{"compound": "amorphous InGaZnO4", "system": "O atom (bonded to 2 In, 1 Ga and 1 Zn; 2.92 Å from the defect) at an O vacancy holding one H (charge -1; as H on metal; the missing O was bonded to 2 In and 1 Zn; nearest metals In at 1.9 Å, Zn at 2.2 Å, In at 2.2 Å, Ga at 3.3 Å and Ga at 3.6 Å)", "method": "DFT-r2SCAN", "remark": "not checked against measurements; a learned potential made the glass; it may ionize in a larger cell; metals trap two of the electrons, and in HSE06 such forms are almost never as stable as charge +1; includes a lasting rearrangement of the glass; without the cell's charged background, about 0.2 eV higher per unit of positive charge; with the core hole its sign may differ", "initial-state O 1s binding energy relative to the average for oxygen in the defect-free film [eV]": 0.03, "defect-induced initial-state shift in the O 1s binding energy of the same atom [eV]": -0.13}